{"formula": "CsKNi(CN)4", "sg": "C2/c, #15", "xc": "r2SCAN", "electron Frohlich coupling": 11.2, "hole Frohlich coupling": 27.5, "mean longitudinal polar phonon [meV]": 18}
{"formula": "InSnO2F", "sg": "P4mm", "xc": "r2SCAN+rVV10 and r2SCAN", "electron Frohlich coupling": 2.13, "electron polaron binding [meV]": 99, "electron polaron mass [m_e]": 0.62, "hole Frohlich coupling": 4.68, "hole polaron binding [meV]": 224, "mean longitudinal polar phonon [meV]": 45}